One CO molecule in non-crystalline SiO2 of normal mass density from a bond-switching simulation (at one cell's lowest site, centred 3 Å from the nearest atom of the undisturbed glass, closest contact C to O 2.97 Å, at rest) was studied in r²SCAN+rVV10 (remark: the glass is a bond-switching model), where its Bader charge of the molecule equals 0.00 e, its bond length in the molecule equals 1.136 Å, its largest displacement of an atom of the glass equals 0.04 Å and its strain energy of the glass equals 0.01 eV.
Within HSE06-D3//r²SCAN+rVV10, CF3COOH adsorbed on hydroxylated monoclinic HfO2(-111), with 2.3 terminal OH and 2.3 bridging OH per nm² (coverage 0.76 per nm², reacted: split into C2O2F3 (on Hf) and H (on O), 1 O-H bond opened) (remark: not checked against measurements; other products may be lower) is found to have a reactive adsorption energy from the gas (negative if exothermic) of -2.57 eV.
An In atom (neighbours O at 2.14, 2.18, 2.18, 2.20 and 2.20 Å; nearest metal In at 3.26 Å; 4.83 Å from the defect) at an O vacancy (charge +1; the missing O was bonded to 2 In, 1 Ga and 1 Zn; nearest metals Ga at 2.1 Å, In at 2.2 Å, In at 2.5 Å, Zn at 2.5 Å and In at 3.5 Å) in amorphous 5:1:3 indium-gallium-zinc oxide was studied in LAK on r²SCAN geometries (remark: not checked against measurements; a learned potential made the glass; the structure isn't a minimum in HSE06; it may ionize in a larger cell; the isotropic part lacks core polarization; this form is never the stable one in HSE06), where its isotropic ¹¹⁵In hyperfine coupling equals 110 MHz, its principal ¹¹⁵In hyperfine value (smallest in size) equals 108 MHz, its principal ¹¹⁵In hyperfine value (middle in size) equals 109 MHz and its principal ¹¹⁵In hyperfine value (largest in size) equals 114 MHz.
Within optB88-vdW//rev-vdW-DF2, the splitting of adsorbed C2 into 2 adsorbed carbon atoms on the (211) surface of iridium (remark: the same calculation in rev-vdW-DF2 missed its lab check) is found to have an activation barrier from the adsorbed reactant of 1.42 eV.
Within r²SCAN+rVV10 on rev-vdW-DF2 geometries, an ordered monolayer of the thiol C4H10S (R-SH → RS* + H*, R = butyl, H* on a surface anion) on bare anatase TiO2(101) slab (2.58 molecules per nm², 1 per cell) (remark: this kind of calculation missed its lab check; such changes were mostly too negative; protons moved, so the layer isn't quite the equation's product) is found to have a change in work function on coating (the step in the vacuum level, with no band bending) of -1.36 eV.
a perovskite-type SrTiO3/BaTiO3 superlattice with (110) interfaces (1 and 3 cation planes in turn, stress-free, space group Pm, pseudocubic axes a ≤ b) was studied in LDA (remark: the same calculation in PBEsol on the r2SCAN+rVV10 structure missed its lab check), where its optical permittivity along a equals 6.30, its optical permittivity along b equals 6.30 and its optical permittivity along c equals 6.38.
a surface Al vacancy on Al-terminated ScAl(100) (CsCl structure) (ideal cut, lowest-energy termination) was studied in RPBE (remark: the same calculation in r2SCAN missed its lab check on pure metals' adatoms), where its migration barrier equals 1.08 eV and its activation energy of diffusion, formation plus migration (stoichiometric crystal at 300 °C) equals 1.42 eV.
calcium- and silicon-codoped wurtzite AlN, with 8.33% and 8.33% of cation sites occupied, respectively ((0001) film at +2% biaxial strain, one quasi-random Al40Ca4Si4N48 cell, single domain) was studied in r²SCAN+rVV10 (remark: not checked against measurements), where its piezoelectric constant e33 equals 1.91 C/m², its piezoelectric constant e31 equals -0.44 C/m², its piezoelectric constant e15 equals -0.22 C/m² and its piezoelectric constant e31,f of a clamped film equals -1.16 C/m².
O migration by the interstitial mechanism in rock-salt TiN (Fm-3m) (path: the lowest for long-range travel) was studied in r2SCAN (remark: not checked against measurements), where its lowest principal value of the saddle's elastic dipole less the ground state's orientation average (positive if it expands the crystal) equals -0.8 eV, its middle principal value of the saddle's elastic dipole less the ground state's orientation average (positive if it expands the crystal) equals -0.8 eV and its highest principal value of the saddle's elastic dipole less the ground state's orientation average (positive if it expands the crystal) equals 5.8 eV.
The reaction O-H* + CoCp2 → O-Co(C5H5)* + CpH (first ligand exchange) on hydroxylated α-Al2O3(0001), with 15.3 bridging OH per nm² (1.37 nm² cell) was studied in r²SCAN+rVV10 (remark: its electronic state is in doubt), where its zero-point correction to the activation barrier (from the adsorbed state) equals -0.16 eV, its zero-point correction to the transition-state energy (relative to the separated reactants) equals -0.14 eV and its zero-point correction to the reaction energy (from the separated reactants to the separated products) equals -0.07 eV.
Within r²SCAN+rVV10, (3-aminopropyl)triethoxysilane adsorbed on clean Ru(0001) surface (1.01 nm² cell) (remark: crowded by its periodic images) is found to have a change in the cell's dipole moment on adsorption (positive if its positive end points outward) of 1.44 e Å, a change in work function on adsorption of -2.62 eV, a zero-point correction to the adsorption energy of -0.06 eV and a harmonic entropy of adsorption (250 °C, 1 bar) of -242 J/(mol K).
the D022 Al3Ti(112) / 2.4 O atoms per nm² / D022 Al3Ti(112) junction (listed from the bottom up, close-packed rows parallel, the two leads aligned) was studied in PBEsol + Landauer transport (remark: the same calculation in r2SCAN missed its lab check on sharp joins of pure metals; an idealized interface), where its specific resistance equals 1.09 fΩ m², its mean electron reflection probability equals 35.8 % and its Landauer conductance per area equals 0.3291 ×10¹⁵ S/m².
Within r²SCAN+rVV10//rev-vdW-DF2, atomic F adsorbed on Si-terminated C54-TiSi2(111) (remark: the same calculation in rev-vdW-DF2 missed its lab check on binding energies) is found to have a harmonic free energy of adsorption at 10 Pa (200 °C) of -3.85 eV, a harmonic free energy of adsorption at 10 Pa (300 °C) of -3.65 eV and a harmonic free energy of adsorption at 10 Pa (400 °C) of -3.44 eV.
Within ωB97M-V/SMD//B3LYP-D4 with no outer waters, [Ru(HO2)2(OH)(H2O)3](aq) (octahedral, doublet, ligand bound by 2 O, protonated at O ×2; ligand, in any protonation state: peroxide) is found to have a Wiberg bond order from Ru to the ligand's O of 0.55, a Wiberg bond order from Ru to hydroxide of 0.64, a lowest Wiberg bond order from Ru to water of 0.23 and a highest Wiberg bond order from Ru to water of 0.30.
Within PBEsol, P on the Al site in aluminum nitride (AlN) (charge +2) is found to have an on-site force constant of P (softest direction) of 37.2 eV/Å², an on-site force constant of P (intermediate direction) of 38.7 eV/Å² and an on-site force constant of P (stiffest direction) of 38.7 eV/Å².
Within optB88-vdW//rev-vdW-DF2, CH3C(C)CH2/γ-TiAl(110) (Al-terminated) (remark: the same calculation in rev-vdW-DF2 missed its lab check) is found to have a formation energy (against CH4(g) and H2(g)) of 3.48 eV.
the gas-phase EI fragmentation pathway FSO3H + e⁻ → [SO2F]⁺ + OH + 2e⁻ (parent molecule: fluorosulfonic acid) was studied in CCSD(T)//ωB97X-D3(BJ) (remark: not checked against measurements), where its thermochemical threshold energy at 0 K equals 14.51 eV.
Within LAK on r²SCAN geometries, a Zn atom (bonded to 4 O; 3.26 Å from the defect) at an O vacancy (charge 0; the missing O was bonded to 2 In, 1 Ga and 1 Zn; nearest metals Ga at 1.5 Å, Zn at 1.8 Å, In at 2.0 Å, In at 2.5 Å and Zn at 3.3 Å) in InGaZnO4 quenched into the amorphous state at 3 K ps⁻¹ (remark: such values missed their lab check; a learned potential made the glass) is found to have a quadrupole coupling C_Q of ⁶⁷Zn of 14.5 MHz.
The reaction N-H* + SiH3(NiPr2) → N-SiH3* + HNiPr2 (first ligand exchange) on β-Si3N4(0001) with 6.0 NH2 and 6.0 NH per nm² (1.50 nm² cell) was studied in RPBE//r²SCAN+rVV10 (remark: r2SCAN+rVV10 missed its lab check on barriers), where its activation barrier (from the adsorbed state) equals 1.68 eV, its transition-state energy (relative to the separated reactants) equals 2.08 eV, its reverse barrier (from the adsorbed products) equals 1.94 eV and its overall barrier (largest rise from any state to a later one, desorption included) equals 2.08 eV.
Within r²SCAN-D4//ωB97X-D3(BJ), the gas-phase dissociation MoOCl(OtBu) → MoO(OtBu) + Cl (remark: not checked against measurements) is found to have a bond dissociation energy at 0 K of 4.39 eV.
Ge on the P site in indium(III) phosphide (InP) (charge -1) was studied in PBEsol, where its on-site force constant of Ge (in any direction) equals 10.7 eV/Å².
HfCo3B2 (P6/mmm) (r2SCAN structure) was studied in r²SCAN+SOC + Boltzmann transport with a constant mean free path (remark: the same calculation in r2SCAN missed its lab check; the lattice has imaginary phonons at 295 K in one or more functionals; so anisotropic that a polycrystal's value can lie far from the mean), where its ordinary weak-field Hall coefficient at 295 K (negative if electron-like) (field along a) equals 0.878 ×10⁻¹⁰ m³/C, its ordinary weak-field Hall coefficient at 295 K (negative if electron-like) (field along c) equals 0.610 ×10⁻¹⁰ m³/C and its ordinary weak-field Hall coefficient at 295 K (negative if electron-like) (averaged over directions) equals 0.789 ×10⁻¹⁰ m³/C.
Within RPBE//rev-vdW-DF2, the reaction Mo(CH2CHCH2)Cp(CO)2* → Mo(CH2CHCH2)(CO)2* + (Cp)* on Mo(110) precovered with 4.6 H per nm² (1.75 nm² cell) (remark: DFT didn't follow the whole path; the clean surface's value is doubtful) is found to have an energy of the transition state less that on the clean surface, both relative to the gas of 0.62 eV.
Within r²SCAN+rVV10//rev-vdW-DF2, the reaction Ni(dmap)2* + O* → Ni(CH3N(CH3)CH2C(CH3)O)(dmap)* + OH* on Ni(111) (dmap: 1-dimethylamino-2-propoxide) (remark: the same calculation in rev-vdW-DF2 missed its lab check) is found to have an activation barrier from the separately adsorbed reactants of 1.32 eV.